Calculated properties

Task: estimate the r²SCAN result for the (10-11) surface of Nb4V3Mn11 (P-3m1).
Answer: surface energy γ 2.27 J/m^2

Task: estimate the r²SCAN result for Fe3Co4(0001) (R3, #146).
Answer: surface energy γ 2.40 J/m^2

Task: estimate the r²SCAN result for Rb3LiGe2Si2(011) (Pnma, #62) (remark: perhaps lowered by a distortion).
Answer: surface energy γ 0.33 J/m^2

Q: What does r²SCAN give for ScMgCBr(10-12) (P6_3mc, #186) (remark: may be polar)?
A: The surface energy γ is 1.05 J/m^2.

Task: estimate the r2SCAN+rVV10 result for LiSbBr4(101) (P2/m, #10).
Answer: surface energy γ 0.21 J/m^2

Task: estimate the PBEsol result for the (213) surface of Fe4CoB3 (I4/mcm).
Answer: surface energy γ 2.94 J/m^2

Task: estimate the r2SCAN+rVV10 result for Sr6Sn2NF(110) (Fm-3m, #225).
Answer: surface energy γ 0.87 J/m^2

Task: estimate the r²SCAN result for CaBe3O4(10-12) (P-62c, #190) (remark: perhaps lowered by a distortion).
Answer: surface energy γ 1.04 J/m^2